Task: estimate the DFT (PBEsol) result for monoclinic Ti₂MoPtSi₄ in No. 6 (under an applied pressure of 4 GPa).
Answer: cell parameter a 4.732 angstrom, b-axis lattice constant 3.618 angstrom, unit cell dimension c 6.746 angstrom, mass density 7.253 g cm⁻³, mean nearest-neighbour distance 2.457 angstrom and minimum first-shell distance around Si 2.419 angstrom

Task: estimate the DFT (r2SCAN) result for trigonal Al₂NP in No. 156 ((0001) biaxial strain, ε = -2%) (remark: without LO-TO splitting).
Answer: maximum zone-center phonon frequency (no LO-TO splitting) 666 cm^-1

Task: estimate the PET-OMat-S (machine-learned potential) result for trigonal ordered ZnS₀.₆₂₅Se₀.₃₇₅ in No. 156.
Answer: volume 21.4 Å³ per atom

Q: What does DFT (PBE) give for hexagonal TaCrN₂ in No. 174?
A: The E_form is -0.59 eV/atom.

Q: What does LAK give for cubic MgCr₄O₈ in No. 216 (ferromagnetic order)?
A: The average DOS within approximately ±0.4 eV of the Fermi level is 0.464 states/eV per atom, the degree of spin polarisation around E_F is 100 % and the largest single-site spin moment (m_max) is 2.810 μ_B.

Q: What does rev-vdW-DF2 give for Mn2P2S3Se3 in Cm (remark: doubtful)?
A: The m_h* (harmonic average over directions) is 1.284 m₀.

Task: estimate the DFT (LDA) result for trigonal AuGaO₂ in No. 156 (lattice parameters set to AgGaO₂ values) (remark: doubtful).
Answer: average DOS within approximately ±0.2 eV of the Fermi level 0.328 states/eV per atom

Task: estimate the MACE-MPA-0 (machine-learned potential) result for tetragonal ordered SrZr₀.₅Ti₀.₅O₃ in No. 99.
Answer: volume 13.7 Å³ per atom